Computed values

- Fe₄Zn in I4/m: DFT (r2SCAN) mean net atomic charge of Fe from Bader analysis 0.04 e, mean net atomic charge of Zn from Bader analysis -0.15 e
- Au2F in C2: DFT (r2SCAN) mean net atomic charge of Au from Bader analysis 0.32 e, mean net atomic charge of F from Bader analysis -0.65 e
- Ca3La2Y2 in Cmmm: DFT (r2SCAN) mean net atomic charge of Ca from Bader analysis 0.77 e, mean net atomic charge of La from Bader analysis -0.50 e, mean net atomic charge of Y from Bader analysis -0.66 e
- PrPt in Cmcm: DFT (r2SCAN) mean net atomic charge of Pr from Bader analysis 1.56 e, mean net atomic charge of Pt from Bader analysis -1.56 e
- La₂NiPdP₂ in P-6m2: DFT (r2SCAN) mean net atomic charge of La from Bader analysis 1.61 e, mean net atomic charge of Ni from Bader analysis -0.31 e, mean net atomic charge of Pd from Bader analysis -0.61 e, mean net atomic charge of P from Bader analysis -1.15 e
- Rb₂CdNp₂Se₆ in C2/m: r2SCAN+rVV10 mean net atomic charge of Rb from Bader analysis 0.81 e, mean net atomic charge of Cd from Bader analysis 0.91 e, mean net atomic charge of Np from Bader analysis 1.93 e, mean net atomic charge of Se from Bader analysis -1.06 e
- BaPdCu in P-6m2: DFT (r2SCAN) mean net atomic charge of Ba from Bader analysis 1.26 e, mean net atomic charge of Pd from Bader analysis -0.92 e, mean net atomic charge of Cu from Bader analysis -0.34 e
- Dy₂Fe₁₄Al₃ in R-3m: DFT (r2SCAN) mean net atomic charge of Dy from Bader analysis 1.56 e, mean net atomic charge of Fe from Bader analysis -0.52 e, mean net atomic charge of Al from Bader analysis 1.41 e
- Fr₂LiSbAt₆ in Fm-3m: r2SCAN+rVV10 mean net atomic charge of Fr from Bader analysis 0.83 e, mean net atomic charge of Li from Bader analysis 0.90 e, mean net atomic charge of Sb from Bader analysis 0.86 e, mean net atomic charge of At from Bader analysis -0.57 e
- SrAu5Ga2 in Immm: DFT (r2SCAN) mean net atomic charge of Sr from Bader analysis 1.49 e, mean net atomic charge of Au from Bader analysis -0.53 e, mean net atomic charge of Ga from Bader analysis 0.59 e
- YHfSbO₆ in P-31c: DFT (r2SCAN) mean net atomic charge of Y from Bader analysis 2.35 e, mean net atomic charge of Hf from Bader analysis 2.72 e, mean net atomic charge of Sb from Bader analysis 3.06 e, mean net atomic charge of O from Bader analysis -1.36 e
- Cs₂ZnI₄ (cesium tetraiodozincate) in Pnma: r2SCAN+rVV10 mean net atomic charge of Cs from Bader analysis 0.84 e, mean net atomic charge of Zn from Bader analysis 0.80 e, mean net atomic charge of I from Bader analysis -0.62 e
- SrAu₂Sn₃ in C2/m: DFT (r2SCAN) mean net atomic charge of Sr from Bader analysis 1.42 e, mean net atomic charge of Au from Bader analysis -1.04 e, mean net atomic charge of Sn from Bader analysis 0.22 e
- Cr₃PtB₃ in Cmcm: DFT (r2SCAN) mean net atomic charge of Cr from Bader analysis 0.97 e, mean net atomic charge of Pt from Bader analysis -1.15 e, mean net atomic charge of B from Bader analysis -0.59 e
- KVHSe₂O₇ in P2₁/m: r2SCAN+U mean net atomic charge of K from Bader analysis 0.89 e, mean net atomic charge of V from Bader analysis 2.16 e, mean net atomic charge of H from Bader analysis 0.65 e, mean net atomic charge of Se from Bader analysis 2.09 e, mean net atomic charge of O from Bader analysis -1.13 e
- Ba2EuNbO6 in C2/c: DFT (r2SCAN) mean net atomic charge of Ba from Bader analysis 1.58 e, mean net atomic charge of Eu from Bader analysis 2.05 e, mean net atomic charge of Nb from Bader analysis 2.86 e, mean net atomic charge of O from Bader analysis -1.35 e
- SrZnIn₄ in Cmcm: DFT (r2SCAN) mean net atomic charge of Sr from Bader analysis 1.34 e, mean net atomic charge of Zn from Bader analysis -0.31 e, mean net atomic charge of In from Bader analysis -0.26 e
- C3H9AsN6O4 in P-1: r2SCAN+rVV10 mean net atomic charge of C from Bader analysis 1.75 e, mean net atomic charge of H from Bader analysis 0.54 e, mean net atomic charge of As from Bader analysis 2.82 e, mean net atomic charge of O from Bader analysis -1.24 e, mean net atomic charge of N from Bader analysis -1.32 e
- CaAu₆Zn₄ in P-6m2: DFT (r2SCAN) mean net atomic charge of Ca from Bader analysis 1.48 e, mean net atomic charge of Au from Bader analysis -0.57 e, mean net atomic charge of Zn from Bader analysis 0.49 e
- Tl₂NbOCl₅ in I4mm: r2SCAN+rVV10 mean net atomic charge of Tl from Bader analysis 0.81 e, mean net atomic charge of Nb from Bader analysis 2.52 e, mean net atomic charge of O from Bader analysis -0.93 e, mean net atomic charge of Cl from Bader analysis -0.64 e
- Sr₂GaUO₆ in P2₁/c: r2SCAN+U mean net atomic charge of Sr from Bader analysis 1.62 e, mean net atomic charge of Ga from Bader analysis 2.01 e, mean net atomic charge of U from Bader analysis 2.73 e, mean net atomic charge of O from Bader analysis -1.33 e
- BaMg30CoO32 in P4/mmm: r2SCAN+U mean net atomic charge of Ba from Bader analysis 1.36 e, mean net atomic charge of Mg from Bader analysis 1.74 e, mean net atomic charge of Co from Bader analysis 1.31 e, mean net atomic charge of O from Bader analysis -1.72 e
- Ac₂AlRhO₆ in Fm-3m: DFT (r2SCAN) mean net atomic charge of Al from Bader analysis 2.60 e, mean net atomic charge of Rh from Bader analysis 1.35 e, mean net atomic charge of Ac from Bader analysis 2.28 e, mean net atomic charge of O from Bader analysis -1.42 e
- C₁₄H₂₂Cu₃O₁₆S₂ in P-1: r2SCAN+rVV10 mean net atomic charge of Cu from Bader analysis 1.28 e, mean net atomic charge of H from Bader analysis 0.33 e, mean net atomic charge of C from Bader analysis 0.20 e, mean net atomic charge of O from Bader analysis -1.29 e, mean net atomic charge of S from Bader analysis 3.37 e
- Zn₂NiF₆ in C2/m: r2SCAN+U mean net atomic charge of Zn from Bader analysis 1.53 e, mean net atomic charge of Ni from Bader analysis 1.52 e, mean net atomic charge of F from Bader analysis -0.76 e
- LaIn₅Al in P4/mmm: DFT (r2SCAN) mean net atomic charge of La from Bader analysis 1.29 e, mean net atomic charge of In from Bader analysis -0.36 e, mean net atomic charge of Al from Bader analysis 0.49 e
- Fe₂NiPdN in P4/mmm: DFT (r2SCAN) mean net atomic charge of Fe from Bader analysis 0.88 e, mean net atomic charge of Ni from Bader analysis 0.36 e, mean net atomic charge of Pd from Bader analysis -0.66 e, mean net atomic charge of N from Bader analysis -1.45 e
- Fe₄Rh₃Pt in Pmma: DFT (r2SCAN) mean net atomic charge of Fe from Bader analysis 0.71 e, mean net atomic charge of Rh from Bader analysis -0.60 e, mean net atomic charge of Pt from Bader analysis -1.03 e
- CrZrSbO₆ in P4₂nm: r2SCAN+U mean net atomic charge of Cr from Bader analysis 1.94 e, mean net atomic charge of Zr from Bader analysis 2.73 e, mean net atomic charge of Sb from Bader analysis 3.10 e, mean net atomic charge of O from Bader analysis -1.29 e
- C₂H₈AsNO₃ in P2₁: r2SCAN+rVV10 mean net atomic charge of C from Bader analysis 0.42 e, mean net atomic charge of H from Bader analysis 0.29 e, mean net atomic charge of As from Bader analysis 1.75 e, mean net atomic charge of O from Bader analysis -1.24 e, mean net atomic charge of N from Bader analysis -1.20 e
- Ba₃Pt₂Sn₇ in Cmmm: DFT (r2SCAN) mean net atomic charge of Ba from Bader analysis 1.21 e, mean net atomic charge of Pt from Bader analysis -1.31 e, mean net atomic charge of Sn from Bader analysis -0.15 e
- BaCu₃Ti₄O₁₂ in Im-3: r2SCAN+U mean net atomic charge of Ba from Bader analysis 1.51 e, mean net atomic charge of Cu from Bader analysis 1.23 e, mean net atomic charge of Ti from Bader analysis 2.39 e, mean net atomic charge of O from Bader analysis -1.23 e